Crystal  Case  Method  d(Ta-O) of the new bond, product [Å]
OH-terminated anatase TiO₂(001) with 4.7 terminal OH groups per nm²  reaction O-H* + Ta(NMe2)5 → O-Ta(NMe2)4* + HNMe2 (first ligand exchange), 1.28 nm² cell  r²SCAN+rVV10  2.05